{"compound": "zirconium", "space_group": "P63/mmc", "system": "interstitial C (C_i) diffusion", "method": "r2SCAN+rVV10 on rescaled r2SCAN geometries", "remark": "the same calculation in r2SCAN missed its lab check on diffusivities", "classical energy barrier to three-dimensional migration (no ZPE) [eV]": 2.40, "migration energy E_m for three-dimensional diffusion including r2SCAN ZPE [eV]": 2.37}
{"compound": "titanium monocarbide", "space_group": "Fm-3m", "system": "interstitial F (F_i) diffusion, at the energy minimum F displaces one C atom and sits on its lattice site", "method": "r2SCAN", "remark": "not checked against measurements; a lower path may have been missed", "classical energy barrier to three-dimensional migration (no ZPE) [eV]": 4.69, "ZPE-corrected migration barrier for 3D diffusion [eV]": 4.70}
{"compound": "niobium trialuminide", "space_group": "I4/mmm", "system": "interstitial S (S_i) diffusion", "method": "PBEsol on rescaled r2SCAN geometries", "remark": "not checked against measurements; reaching this path from the most stable site may cost more", "classical energy barrier to three-dimensional migration (no ZPE) [eV]": 1.21, "migration energy E_m for three-dimensional diffusion including r2SCAN ZPE [eV]": 1.18}
{"compound": "Os", "space_group": "P63/mmc", "system": "N migration by the interstitial mechanism", "method": "r2SCAN+rVV10 on rescaled r2SCAN geometries", "remark": "the same calculation in r2SCAN missed its lab check on diffusivities; reaching this path from the most stable site may cost more", "classical energy barrier to three-dimensional migration (no ZPE) [eV]": 1.71, "migration energy E_m for three-dimensional diffusion including r2SCAN ZPE [eV]": 1.66}
{"compound": "TiTaN2", "space_group": "I41/amd", "system": "interstitial F (F_i) diffusion", "method": "r2SCAN+rVV10 on rescaled r2SCAN geometries", "remark": "not checked against measurements; the real crystal is probably full of vacancies, unlike this ideal one", "classical energy barrier to three-dimensional migration (no ZPE) [eV]": 1.05, "migration energy E_m for three-dimensional diffusion including r2SCAN ZPE [eV]": 1.05}
{"compound": "Ni2Al3", "space_group": "P-3m1", "system": "Br migration by the interstitial mechanism, at rest Br takes a site of Ni and pushes that atom out", "method": "RPBE on rescaled r2SCAN geometries", "remark": "not checked against measurements; the lowest interstitial has a host atom off its site, which may take a high barrier to reach; reaching this path from the most stable site may cost more", "classical energy barrier to three-dimensional migration (no ZPE) [eV]": 2.51, "migration energy E_m for three-dimensional diffusion including r2SCAN ZPE [eV]": 2.50}
{"compound": "tantalum disilicide", "space_group": "P6222", "system": "interstitial Cl (Cl_i) diffusion", "method": "RPBE on rescaled r2SCAN geometries", "remark": "not checked against measurements", "classical energy barrier to three-dimensional migration (no ZPE) [eV]": 0.82, "migration energy E_m for three-dimensional diffusion including r2SCAN ZPE [eV]": 0.79}
{"compound": "cobalt monosilicide", "space_group": "P213", "system": "interstitial N (N_i) diffusion", "method": "r2SCAN", "remark": "not checked against measurements", "classical energy barrier to three-dimensional migration (no ZPE) [eV]": 1.07, "ZPE-corrected migration barrier for 3D diffusion [eV]": 1.02}
{"compound": "molybdenum mononitride", "space_group": "Pnma", "system": "interstitial Br (Br_i) diffusion, at the energy minimum Br displaces one N atom and sits on its lattice site", "method": "r2SCAN+rVV10 on rescaled r2SCAN geometries", "remark": "not checked against measurements; the small cell strains the interstitial, raising its energy; the small cell strains the saddle, raising its energy; one hop wasn't confirmed by a DFT saddle, so a barrier may be higher; a lower path may have been missed", "classical energy barrier to three-dimensional migration (no ZPE) [eV]": 5.06, "migration energy E_m for three-dimensional diffusion including r2SCAN ZPE [eV]": 5.05}
{"compound": "RuTi", "space_group": "Pm-3m", "system": "interstitial F (F_i) diffusion", "method": "r2SCAN+rVV10 on rescaled r2SCAN geometries", "remark": "not checked against measurements", "classical energy barrier to three-dimensional migration (no ZPE) [eV]": 0.67, "migration energy E_m for three-dimensional diffusion including r2SCAN ZPE [eV]": 0.66}
{"compound": "WSi2", "space_group": "I4/mmm", "system": "C migration by the interstitial mechanism", "method": "RPBE on rescaled r2SCAN geometries", "remark": "not checked against measurements", "classical energy barrier to three-dimensional migration (no ZPE) [eV]": 1.12, "migration energy E_m for three-dimensional diffusion including r2SCAN ZPE [eV]": 1.06}
{"compound": "CoSi2", "space_group": "Fm-3m", "system": "B migration by the interstitial mechanism, at rest B takes a site of Co and pushes that atom out", "method": "r2SCAN", "remark": "not checked against measurements; the lowest interstitial has a host atom off its site, which may take a high barrier to reach; in the undisturbed crystal it would dissolve less, bind to vacancies much more strongly and perhaps move faster; reaching this path from the most stable site may cost more", "classical energy barrier to three-dimensional migration (no ZPE) [eV]": 2.45, "ZPE-corrected migration barrier for 3D diffusion [eV]": 2.46}